optB88-vdW//rev-vdW-DF2 run on CCHCHCCCHCHC adsorbate on Ir(100) (remark: the same calculation in rev-vdW-DF2 missed its lab check) finished: energy of formation from CH₄(g) and H₂(g) = 7.37 eV
HSE06 on r²SCAN geometries run on amorphous In-Zn oxide (In:Zn = 1:1), Zn atom (bonded to 4 O; 3.56 Å from the defect) at an O vacancy (charge +2; the missing O was bonded to 1 In and 2 Zn; nearest metals Zn at 2.0 Å, Zn at 2.1 Å, In at 2.2 Å, Zn at 3.4 Å and Zn at 3.6 Å) (remark: such values missed their lab check; a learned potential made the glass) finished: nuclear quadrupole coupling constant C_Q of ⁶⁷Zn = -28.1 MHz
HSE run on HfZrO4 (space group Pc), Si on Hf's site next to W on Hf's site, polar orthorhombic phase, Hf and Zr in alternate (001) planes, charge 0, spin 1, about C1 symmetry, nucleus: W with 7 O at 1.97 to 2.37 Å, part of the defect and with the most spin (remark: transition-metal guests' couplings missed their lab check; much of the isotropic part may be the PAW potential's error; the PAW potential made test molecules' isotropic parts too large; the orbital term is left out, and may be large; the isotropic part lacks core polarization; in a test radical the isotropic part was over 25% off the all-electron value) finished: ¹⁸³W Fermi contact coupling a_iso = -176 MHz
LAK ΔSCF on r²SCAN geometries run on In-Ga-O in the amorphous phase (In:Ga at. ratio 1:5), Ga atom (neighbours O at 1.81, 1.82, 1.82 and 1.90 Å; nearest metal Ga at 2.67 Å; 2.28 Å from the defect) at interstitial H (charge +1; as a hydroxyl; nearest metals Ga at 2.3 Å, In at 2.6 Å, Ga at 2.7 Å, In at 2.9 Å and In at 2.9 Å) (remark: not checked against measurements; a learned potential made the glass; without the cell's charged background, about 0.2 eV higher per unit of positive charge) finished: Ga 2p BE shift vs. mean Ga BE of the defect-free film = 0.35 eV
r²SCAN+rVV10 run on bare GaN(10-10) surface, Ta atom (bonded to 5 Cl, and to 2 N of the surface) of intact adsorbed TaCl5, areal coverage of 1.01 per square nanometer (remark: partly dissociated, with a bond stretched by over 18%) finished: minimum Ta–Cl bond length = 2.34 angstrom, longest Ta–Cl bond length = 2.69 angstrom, Ta–N bond length to the surface = 2.05 angstrom, z − z(top heavy atom of the adsorbate-free surface) = 1.6 angstrom
r²SCAN+rVV10//rev-vdW-DF2 run on CH2 adsorbed on Ru(0001) precovered with 5.9 CH3 per nm², 1.02 nm² cell (remark: the same calculation in rev-vdW-DF2 missed its lab check on clean surfaces) finished: energy of formation from CH₄(g) and H₂(g) = 0.66 eV, adsorption energy penalty vs. the clean surface (positive = weaker binding) = 0.29 eV
rev-vdW-DF2 run on TaBr₅ on CH₃CH(CH₂)CH₃-covered, Al-terminated Al₃Ta(110) (CH₃CH(CH₂)CH₃ coverage 3.6 nm⁻²), slab cell with a surface area of 1.4 nm² finished: net charge of the adsorbed species by Bader analysis = -0.17 e, adsorption-induced work function change = 0.21 eV, highest unscaled harmonic adsorbate frequency ω_max = 268 1/cm
ωB97M-V//ωB97X-D3(BJ) run on the gas-phase dissociative ionization e⁻ + Mn(OH)(acac) → Mn(OH)⁺ + acac + 2 e⁻, acac: acetylacetonato (remark: not checked against measurements) finished: E_th (thermochemical, 0 K) = 11.85 eV
RPBE//rev-vdW-DF2 run on Al(CH3CH(CH2)CH3)Br2 adsorbed on Al-terminated D023-ZrAl3(110) (remark: the same calculation in rev-vdW-DF2 missed its lab check) finished: adsorbate binding energy (negative = attractive) = -0.98 eV, reaction energy to form it from solid aluminum and gaseous HBr, CH₄ and H₂ = 0.07 eV
HSE run on substitutional F on the O site in amorphous In-Ga-O (In:Ga = 1:1), replacing O at a site with unrelaxed neighbours Ga at 1.82 Å, In at 2.03 Å, Ga at 2.11 Å (remark: a learned potential made the glass; not checked against measurements; one site in one model) finished: Fermi level, counted upwards from the conduction band minimum, at which the ion takes two electrons and parts into a neutral O vacancy and a distant ion (charge +1) = 0.43 eV
HSE06 on r²SCAN geometries run on In-Zn-O in the amorphous phase (In:Zn at. ratio 1:3), H atom (neighbours Zn at 1.67 Å (which has 3 O), Zn at 1.74 Å (2 O); nearest O at 2.88 and 2.91 Å) at an O vacancy holding two H (charge 0; as two H on metals; the missing O was bonded to 4 Zn; nearest metals Zn at 1.7 Å, Zn at 2.0 Å, Zn at 2.5 Å, Zn at 3.1 Å and Zn at 3.4 Å) (remark: such values missed their lab check, which had only other elements; a learned potential made the glass; includes a lasting rearrangement of the glass) finished: NQCC C_Q for ²H = 0.046 MHz, electric field gradient asymmetry parameter = 0.85
HSE06 on r²SCAN+rVV10 geometries run on bilayer of GaSe-type GaInS2 (S-In-Ga-S from the bottom) on GaSe in AbbA CaaC stacking, sites labeled bottom to top, uppercase for anions and lowercase for cations, strained to the same lattice parameter (remark: not checked against measurements) finished: valence band edge E_v relative to the upper vacuum level (at fractional position 0.17 along the line from Γ to K) = -5.852 eV, VBM weight on layer 1 from the bottom = 84 %, VBM weight on layer 2 from the bottom = 16 %, Γ-point CB edge position vs. top vacuum level = -3.886 eV, layer-projected weight of the conduction band minimum (CBM) on layer 1 from the bottom = 5 %, layer-projected weight of the conduction band minimum (CBM) on layer 2 from the bottom = 95 %